{"formula": "gaseous PH(OH)", "case": "name: hydrido(hydroxo)phosphorus", "xc": "ωB97X-D3(BJ)", "central atom–ligand distance d(P–H) [Å]": 1.420, "phosphorus–oxygen distance [Å]": 1.651, "angle H-P-O [deg]": 94}
{"formula": "gaseous PH2(OSiMe3)⁻", "case": "doublet, anion of: (trimethylsiloxy)phosphine", "xc": "ωB97X-D3(BJ)", "remark": "the ion is at best metastable", "central atom–ligand distance d(P–H) [Å]": 1.419, "phosphorus–oxygen distance [Å]": 2.401, "∠H–P–H [deg]": 94, "narrowest H–P–O angle [deg]": 81, "widest H–P–O angle [deg]": 83}
{"formula": "gaseous PH2(SiMe3)", "xc": "PBE0-D3(BJ)", "d(P-H), centre to ligand [Å]": 1.421, "d(P-Si), centre to ligand [Å]": 2.267, "central P atomic charge from intrinsic atomic orbitals [e]": -0.18, "net atomic charge of the central phosphorus atom by Bader partitioning [e]": 0.39}
{"formula": "gaseous PH2(NCO)", "xc": "PBE0-D3(BJ)", "d(P-H), centre to ligand [Å]": 1.421, "d(P-N), centre to ligand [Å]": 1.703, "central P atomic charge from intrinsic atomic orbitals [e]": 0.40, "net atomic charge of the central phosphorus atom by Bader partitioning [e]": 1.79}